First-principles data

formula; space group; system; functional; remark; result
cubic Ga7AlAs8; F-43m; Sn replacing Al (Sn_Al), ordered alloy, chemical potentials referenced to the elemental phases; rev-vdW-DF2 with HSE06 band edges; not checked against measurements; "formation energy (EF = Eg/2) 1.29 eV; stable charge state q at midgap EF 1 e"
hydroxylated HfO2(001) of the monoclinic phase, with 7.6 bridging OH groups per nm²; -; reaction O-H* + SiH(NMe2)3 → O-SiH(NMe2)2* + HNMe2 (first ligand exchange), cell area 1.06 nm²; r2SCAN+rVV10; "this method missed its lab check on barriers; the path ends above the lowest product, and the step's own rise may be far lower"; overall barrier Eb (biggest climb from any state to a downstream state, up to and including desorption) 1.35 eV